Simulation summary

| Crystal | Case | Functional | Remark | Result |
|---|---|---|---|---|
| Si0.5Ge0.5(100)-(2×1), with one H on each dimer atom | Si atom (in SiH3; bonded to 3 H, and to Si of the surface) of the adsorbed product of the step Si-H* + SiH3(NiPr2) → Si-SiH3* + HNiPr2, coverage 0.82 per nm² | PBEsol ΔSCF on r2SCAN+rVV10 geometries | not checked against measurements; one random arrangement of the alloy; the product may have lower forms | Si 2p3/2 binding energy shift relative to Si bonded to 3 H and N in gas-phase SiH3(NiPr2) -1.64 eV |
| beta-Si3N4 (0001) (clean surface) | Si atom (in H2ISi; bonded to 2 H and I, and to N of the surface) of reacted SiH2I2 (split into H2ISi (on N and Si) and I (on Si)), coverage 0.67 per nm² | r2SCAN ΔSCF on r2SCAN+rVV10 geometries | not checked against measurements; the surface is metastable, as it has a lower form; other products may be lower | Si 2p3/2 core-level shift (CLS) referenced to Si with 2 H and 2 I neighbors in the free SiH2I2 molecule -0.76 eV; initial-state term of the Si 2p3/2 BE shift against Si with bonds to 2 H and 2 I in SiH2I2 vapour 0.26 eV; final-state contribution to the Si 2p3/2 core-level shift relative to Si bonded to 2 H and 2 I in gas-phase SiH2I2 -1.02 eV |
| gaseous disilane (Si2H6) | Si atom (bonded to 3 H and Si; one of 2 alike), isolated molecule | all-electron r2SCAN ΔSCF on r2SCAN+rVV10 geometries | - | Si 2p3/2 binding energy shift relative to Si bonded to 4 H in gas-phase SiH4 -0.51 eV |
| clean m-HfO2(001) | Si atom (in C6H16NSi; bonded to 2 H and N, and to O of the surface) of reacted SiH3(NiPr2) (split into C6H16NSi (on Hf and O) and H (on Hf)), coverage 0.95 per nm² | PBEsol ΔSCF on r2SCAN+rVV10 geometries | not checked against measurements; the surface is metastable, as it has a lower form; other products may be lower | Si 2p3/2 binding energy shift relative to Si bonded to 3 H and N in gas-phase SiH3(NiPr2) 0.64 eV |
| clean AlN(10-10) surface | Si atom (bonded to 3 H and N) of intact adsorbed SiH3(NiPr2), coverage 1.08 per nm² | PBEsol ΔSCF on r2SCAN+rVV10 geometries | not checked against measurements; at best metastable, as a reacted form is lower | Si 2p3/2 binding energy shift relative to Si bonded to 3 H and N in gas-phase SiH3(NiPr2) 0.38 eV |
| bare (110)-oriented tantalum surface | Si atom (in C3H9Si; bonded to 3 C, and to 3 Ta of the surface) of reacted SiMe3Cl (split into C3H9Si (on Ta) and Cl (on Ta)), coverage 0.81 per nm² | r2SCAN ΔSCF on r2SCAN+rVV10 geometries | not checked against measurements; other products may be lower | work-function-corrected Si 2p3/2 BE shift (adsorbate-free surface Φ added) relative to Si bonded to 3 C and Cl in gas-phase TMSCl -2.26 eV; initial-state part of the Si 2p3/2 shift (relative to Si bonded to 3 C and Cl in gaseous SiMe3Cl, after adding the adsorbate-free surface's work function) 0.54 eV; final-state (screening) part of the Si 2p3/2 shift (relative to Si bonded to 3 C and Cl in gaseous SiMe3Cl, after adding the adsorbate-free surface's work function) -2.80 eV |
| bare (111)-oriented copper surface | Si atom (bonded to 4 O) of intact adsorbed Si(OMe)4, coverage 1.14 per nm² | PBEsol ΔSCF on r2SCAN+rVV10 geometries | not checked against measurements; the hole is probably overscreened in this small cell | core-level Si 2p3/2 binding-energy shift (relative to Si bonded to 4 O in gaseous Si(OMe)4, after adding the adsorbate-free surface's work function) 0.03 eV |
| TiSi2(001) (Strukturbericht C54, clean surface) | Si atom (in SiH2; bonded to 2 H, and to 2 Si and 2 Ti of the surface) of reacted SiH3Cl (split into SiH3 (on Si and Ti) and Cl (on Ti)), coverage 0.64 per nm² | RPBE ΔSCF on r2SCAN+rVV10 geometries | not checked against measurements; the thin slab distorts; the surface is metastable, as it has a lower form; other products may be lower | Si 2p3/2 CLS (reference: Si bonded to 3 H and Cl in SiH3Cl gas, WF of the adsorbate-free surface added) -4.29 eV |
| (0001)-oriented α-Al2O3 with its surface hydroxylated to 15.3 bridging OH per nm² | Si atom (in Cl4Si2; bonded to 3 Cl and Si) of the adsorbed product of the step O-H* + O-Si(SiCl3)Cl2* → (O)2Si(SiCl3)Cl* + HCl (earlier: Si2Cl6 binds at O-H and loses Cl as HCl; SiCl3 = trichlorosilyl), coverage 0.73 per nm² | r2SCAN ΔSCF on r2SCAN+rVV10 geometries | not checked against measurements; the product may have lower forms | ΔBE(Si 2p3/2) vs. Si bonded to 3 Cl and Si in Si2Cl6(g) -2.14 eV; initial-state Si 2p3/2 CLS vs. Si with 3 Cl and one Si as nearest neighbors in Si2Cl6 vapor -1.33 eV; final-state contribution to the Si 2p3/2 core-level shift relative to Si bonded to 3 Cl and Si in gas-phase Si2Cl6 -0.81 eV |
| clean Cu2O(111) surface | Si atom (in H2ISi; bonded to 2 H and I, and to O of the surface) of reacted SiH2I2 (split into H2ISi (on Cu and O) and I (on Cu)), coverage 0.81 per nm² | PBEsol ΔSCF on r2SCAN+rVV10 geometries | not checked against measurements; another termination may be more stable; the surface is metastable, as it has a lower form; includes a rearrangement of the slab; other products may be lower; less sure, as electrons probably drifted into a level that the hole pulls down | Si 2p3/2 core-level shift (CLS) referenced to Si with 2 H and 2 I neighbors in the free SiH2I2 molecule -1.08 eV |
| Ru(0001) slab with H adatoms in threefold fcc sites at full monolayer coverage | Si atom (in a molecule with no bond to the surface; bonded to N and 3 C) of intact adsorbed SiMe3(NMe2), coverage 0.99 per nm² | RPBE ΔSCF on r2SCAN+rVV10 geometries | not checked against measurements; the hole is probably overscreened in this small cell | core-level Si 2p3/2 binding-energy shift (relative to Si bonded to N and 3 C in gaseous SiMe3(NMe2), after adding the adsorbate-free surface's work function) -0.73 eV |
| bare GaAs(110) | Si atom (in Cl2HSi; bonded to H and 2 Cl, and to As of the surface) of reacted SiHCl3 (split into Cl2HSi (on As) and Cl (on Ga)), coverage 0.74 per nm² | HSE06 ΔSCF on r2SCAN+rVV10 geometries | not checked against measurements; other products may be lower | Si 2p3/2 CLS (ref. Si bonded to H and 3 Cl in SiHCl3 gas) -2.51 eV |
| bare (111)-oriented platinum surface | Si atom (in SiH3; bonded to 3 H, and to Pt of the surface) of the adsorbed product of the step SiH4 → SiH3* + H*, coverage 0.94 per nm² | RPBE ΔSCF on r2SCAN+rVV10 geometries | not checked against measurements; the program warned about the relaxation's electronic state; the product may have lower forms | Si 2p3/2 BE shift from Si with 4 bonded H neighbors in SiH4 vapor (WF of the adsorbate-free surface added) -2.49 eV |
| hydroxylated wurtzite ZnO(0001) surface with 5.6 OH per nm² in bridge sites | Si atom (in Cl2HSi; bonded to H and 2 Cl, and to O of the surface) of reacted SiHCl3 (split into Cl2HSi (on O) and Cl (on Zn)), coverage 0.92 per nm² | r2SCAN ΔSCF on r2SCAN+rVV10 geometries | not checked against measurements; the slab has an unscreened polarization field; other products may be lower | Si 2p3/2 CLS (ref. Si bonded to H and 3 Cl in SiHCl3 gas) -3.76 eV; initial-state effect on the silicon 2p3/2 binding-energy shift with respect to Si bound to H and 3 Cl in gas-phase SiHCl3 -2.65 eV; final-state effect on the Si 2p3/2 BE shift, referenced to Si bonded to H and 3 Cl in the gas-phase SiHCl3 molecule -1.11 eV |
| OH-terminated m-ZrO2(-111) (4.5 bridging OH nm⁻²) | Si atom (bonded to 3 H and N; one of 2 alike) of intact adsorbed trisilylamine, coverage 0.75 per nm² | HSE06 ΔSCF on r2SCAN+rVV10 geometries | not checked against measurements | Si 2p3/2 binding energy shift relative to Si bonded to 3 H and N in gas-phase SiH3(NSi2H6) -1.58 eV |
| bare zinc-blende ZnS(110) | Si atom (in Cl3Si; bonded to 3 Cl, and to S of the surface) of reacted SiCl4 (split into Cl3Si (on S and Zn) and Cl (on Zn)), coverage 0.82 per nm² | PBEsol ΔSCF on r2SCAN+rVV10 geometries | not checked against measurements; other products may be lower | Si 2p3/2 binding energy shift relative to Si bonded to 4 Cl in gas-phase SiCl4 -2.12 eV |
| beta-Ga2O3 (010) (clean surface) | Si atom (in SiH2; bonded to 2 H, and to 2 O of the surface) of reacted SiH2I2 (split into SiH2 (on O) and 2 × I (on Ga)), coverage 0.73 per nm² | PBEsol ΔSCF on r2SCAN+rVV10 geometries | not checked against measurements; the surface is metastable, as it has a lower form; other products may be lower | Si 2p3/2 core-level shift (CLS) referenced to Si with 2 H and 2 I neighbors in the free SiH2I2 molecule -0.17 eV |
| clean hexagonal La2O3(0001) | Si atom (in C3H9Si; bonded to 3 C, and to O of the surface) of reacted SiMe3Cl (split into C3H9Si (on O) and Cl (on La)), coverage 0.83 per nm² | r2SCAN ΔSCF on r2SCAN+rVV10 geometries | not checked against measurements; other products may be lower; a little less sure, as it converged slowly | ΔBE(Si 2p3/2) vs. Si bonded to 3 C and 1 Cl in Me3SiCl(g) -1.42 eV; core-hole screening contribution to the silicon 2p3/2 shift relative to Si bonded to 3 C and Cl in gaseous Me3SiCl -1.00 eV |
| clean, distorted cubic TaN(100) surface | Si atom (bonded to H and 3 N, and to N of the surface) of intact adsorbed SiH(NMe2)3, coverage 0.65 per nm² | r2SCAN ΔSCF on r2SCAN+rVV10 geometries | not checked against measurements; the thin slab distorts; the surface is metastable, as it has a lower form; the slab is probably too thin, so it may be 0.4 eV off | core-level Si 2p3/2 binding-energy shift (relative to Si bonded to H and 3 N in gaseous SiH(NMe2)3, after adding the adsorbate-free surface's work function) -0.93 eV; initial-state part of the Si 2p3/2 shift (relative to Si bonded to H and 3 N in gaseous SiH(NMe2)3, after adding the adsorbate-free surface's work function) 1.83 eV; final-state (screening) part of the Si 2p3/2 shift (relative to Si bonded to H and 3 N in gaseous SiH(NMe2)3, after adding the adsorbate-free surface's work function) -2.76 eV |
| bare GaN(10-10) | Si atom (bonded to 3 C and Cl) of intact adsorbed SiMe3Cl, coverage 1.01 per nm² | HSE06 ΔSCF on r2SCAN+rVV10 geometries | not checked against measurements; at best metastable, as a reacted form is lower | ΔBE(Si 2p3/2) vs. Si bonded to 3 C and 1 Cl in Me3SiCl(g) -0.10 eV |
| gaseous tetramethylsilane (SiMe4) | Si atom (bonded to 4 C), isolated molecule | all-electron r2SCAN ΔSCF on r2SCAN+rVV10 geometries | - | Si 2p3/2 binding energy shift relative to Si bonded to 4 H in gas-phase SiH4 -1.46 eV |
| SiO2(101) (α-cristobalite, OSiMe3: 2.4 nm⁻², OH: 2.4 nm⁻²) | Si atom (bonded to 2 H, and to O of the surface) of intact adsorbed SiH2, coverage 0.61 per nm² | PBEsol ΔSCF on r2SCAN+rVV10 geometries | not checked against measurements; one of several forms of this termination; at best metastable, as a reacted form is lower | Si 2p3/2 binding energy shift relative to Si bonded to 2 H in gas-phase SiH2 -3.29 eV |
| bare Si(111), with adatoms and rest atoms (2×2) | Si atom (in ClH2Si; bonded to 2 H and Cl, and to Si of the surface) of reacted SiH2Cl2 (split into ClH2Si (on Si) and Cl (on Si)), coverage 0.65 per nm² | PBEsol ΔSCF on r2SCAN+rVV10 geometries | not checked against measurements; the real surface's full reconstruction is left out; other products may be lower | Si 2p3/2 core-level shift (CLS) referenced to Si with 2 H and 2 Cl neighbors in the free SiH2Cl2 molecule -3.02 eV |